Within DFT (LDA), a bilayer of α-In2Se3-type Al2Se3 (fourfold side down) sliding from AbBcA BaAcB to AbBcA CbBaC stacking (sites lettered from the bottom, anions in capitals) (remark: not checked against measurements) is found to have a lattice parameter fixed to that of the isolated monolayer of 3.711 angstrom. An O atom (bonded to 3 In and 1 Ga at 2.06 to 2.26 Å) in amorphous oxide with a metal composition of In:Ga:Zn = 3:2:1 (defect-free, quenched sample 4) was studied in r2SCAN with semicore states (remark: such values missed their lab check; a learned potential made the glass), where its electric quadrupole coupling constant C_Q of the O-17 nucleus equals -2.57 MHz. cubic rocksalt (B1) GaN with beryllium and zirconium substituting 25% and 25% of the cations, respectively (stress-free, one quasi-random Ga24Be12Zr12N48 cell) was studied in HSE06 on r2SCAN+rVV10 geometries (remark: not checked against measurements), where its VBM relative to wurtzite, aligned at the anions equals -0.07 eV and its conduction band minimum relative to that of the wurtzite phase, anion-aligned equals -0.26 eV. the gas-phase proton-transfer reaction HfCl4 + HBr → HfBrCl3 + HCl was studied in transition-state theory with Eckart tunneling on CCSD(T)//ωB97X-D3(BJ) (remark: the same calculation in ωB97M-V missed its lab check on rates; its basis overbinds saddles with such heavy atoms, so the barrier is probably too low), where its log₁₀[k∞(100 °C)/(cm³ molec⁻¹ s⁻¹)] equals -16.7, its log₁₀[k∞(200 °C)/(cm³ molec⁻¹ s⁻¹)] equals -15.8, its log₁₀[k∞(300 °C)/(cm³ molec⁻¹ s⁻¹)] equals -15.2 and its log₁₀[k∞(400 °C)/(cm³ molec⁻¹ s⁻¹)] equals -14.8. Within DFT-r2SCAN, the (10-10) facet of dipalladium silicide (P-62m) (Fe2P-type structure, 16.8 Å slab, relaxed in the 1×1 cell, cut between atomic planes 1.49 Å apart, with Pd and Si outermost on one side and Pd on the other, on the side cut with Pd and Si outermost, for the Pd atom 1.55 Å below the outermost atom) (remark: may depend on the slab's thickness; the slab may have begun to change phase, so it may depend on the thickness) is found to have a z − z_bulk (z along the outward surface normal) of -0.02 angstrom, a lateral displacement relative to the bulk-terminated position of 0.04 angstrom, a Bader charge of -0.62 e and a minimum Pd-Si distance of 2.38 angstrom. An In atom (bonded to 6 O; 3.70 Å from the defect) at an O vacancy with one H 3.2 Å away (charge -1; as H on metal; the missing O was bonded to 3 Ga; the metals nearest to the vacant site are Ga at 1.6 Å, In at 1.8 Å, Ga at 2.1 Å, Ga at 3.1 Å and Ga at 3.4 Å) in amorphous In-Ga oxide (In:Ga = 1:5) was studied in HSE06 on r2SCAN geometries (remark: such values missed their lab check, which had only other elements; a learned potential made the glass; metals trap two of the electrons, and in HSE06 such forms are almost never as stable as charge +1; the sign means little, as η is near 1), where its ¹¹⁵In quadrupolar coupling constant C_Q equals 231 MHz. Within DFT-PBEsol, Cl in an interstitial site at the mixed dislocation with b = (1/2)⟨111⟩ and a 71° angle between line and Burgers vector in elemental tantalum (Im-3m) (Burgers vector 1/2⟨111⟩, line along ⟨111⟩, glide plane (110), one defect per 8.5 Å of line) is found to have a nearest-neighbor distance of Cl in the bulk of 2.21 angstrom and a q_Löwdin(Cl), bulk of 0.56 e. Within rev-vdW-DF2 on r2SCAN+rVV10 geometries, the reaction La-O + HF → La-F + H-O of one molecule with one La-O bond in amorphous-phase La2Hf2O7 (mean over 3 typical bonds) (remark: the same calculation in r2SCAN+rVV10 missed its lab check on reaction energies; a learned potential made the glass; the search is unsure in glasses with a metal; at some sites the attacked bond doesn't fully break) is found to have a ΔEr with respect to the isolated gas molecule and the empty glass host (exothermic if < 0) of -0.61 eV. A C atom (in a molecule with no bond to the surface; bonded to H, O and C) of intact adsorbed butanal on (101) surface of α-cristobalite SiO2 bearing 2.4 trimethylsiloxy and 2.4 OH groups per square nanometer (coverage 0.61 per nm²) was studied in r2SCAN ΔSCF on r2SCAN+rVV10 geometries (remark: not checked against measurements; one of several forms of this termination; at best metastable, as a reacted form is lower), where its initial-state part of the C 1s shift (relative to C bonded to H, O and C in gaseous butanal) equals 0.31 eV. Within HSE06 (relaxed in HSE06), the F_O defect in a-Ga-Zn-O (Ga/Zn = 5/1) (at an O site originally bonded to Ga at 1.80 Å, Ga at 1.83 Å, Zn at 2.03 Å) (remark: a learned potential made the glass; not checked against measurements; one site in one model) is found to have a Fermi level, counted upwards from the conduction band minimum, at which the ion takes two electrons and parts into a neutral O vacancy and a distant ion (charge +1) of -0.24 eV. The Si–Sr complex (Si_Hf–Sr_Hf) in monoclinic hafnium(IV) oxide (charge -1, spin 1/2, about C1 symmetry, nucleus: Hf with 7 O at 2.01 to 2.33 Å, 2.1 Å from the atom with the most spin) was studied in DD-PBE0 on HSE06 geometries (remark: this charge is never the stable one; the isotropic part lacks core polarization), where its isotropic hyperfine coupling constant of ¹⁷⁷Hf equals -10.8 MHz and its ¹⁷⁷Hf dipolar HFC A_dip (A∥ = A_iso + 2A_dip) equals 0.64 MHz. Within RPBE on r2SCAN geometries, Ti_Zr substitutional defect in amorphous Ru50Zr50 (mean over sites) (remark: not checked against measurements; a learned potential made the glass; only 1 site gave a value) is found to have a formation energy of the substitutional atom, bulk Ti and Zr references of 0.25 eV. Within DFT-r2SCAN, an O atom (bonded to 4 In; 3.80 Å from the defect) at interstitial H (charge +1; as a hydroxyl; nearest metals In at 2.7 Å, Zn at 2.7 Å, Zn at 2.8 Å, In at 2.8 Å and In at 2.9 Å) in amorphous oxide with a metal composition of In:Ga:Zn = 4:1:1 (remark: such values missed their lab check; a learned potential made the glass) is found to have an electric quadrupole coupling constant C_Q of the O-17 nucleus of -2.65 MHz and an asymmetry ηQ of the quadrupole coupling tensor of 0.30. HfO2:(Sc,H) in the polar Pca2₁ phase, 6.25% cation-site Sc and 3.12% anion-site H (stress-free, one quasi-random Hf30Sc2O62H2 cell, single domain, axis 1 the long one and 3 along the polarization as counted from fluorite) was studied in r2SCAN+rVV10 (remark: not checked against measurements), where its piezo coefficient d33 equals -1.8 pm/V, its piezo coefficient d31 equals -2.4 pm/V, its piezo coefficient d32 equals -2.0 pm/V, its piezo coefficient d15 equals -2.4 pm/V, its piezo coefficient d24 equals 5.9 pm/V and its effective piezoelectric coefficient d33,f of a clamped film along c equals -3.11 pm/V. Within DFT-HSE06, the Sc–Sc complex (Sc_Mg–Sc_Mg) in magnesium monoxide (Fm-3m) (charge +1, spin 1/2, about D2h symmetry, nucleus: Sc with 6 O at 2.11 to 2.17 Å, part of the defect and with the most spin, mean of 2 alike) (remark: transition-metal guests' couplings missed their lab check; the orbital term is left out, and may be large) is found to have a smallest-magnitude principal value of the ⁴⁵Sc hyperfine tensor of -24.7 MHz, a ⁴⁵Sc A-tensor principal component of intermediate magnitude of -36.5 MHz, a principal ⁴⁵Sc hyperfine coupling constant (largest in magnitude) of -93.4 MHz and a ⁴⁵Sc hyperfine A_iso (core-polarization term) of -73.0 MHz. Within PBEsol on HSE06 geometries, the Ge–Ge complex (Ge_Zr–Ge_Zr) in baddeleyite (zirconium(IV) oxide) (charge +1, spin 1/2, about Ci symmetry, nucleus: Zr with 7 O at 2.04 to 2.29 Å, 4.81 Å from the atom with the most spin, mean of 2 alike) (remark: the isotropic part is numerically unsure by about 3 MHz; the isotropic part lacks core polarization) is found to have a ⁹¹Zr isotropic hyperfine coupling constant of 0.49 MHz.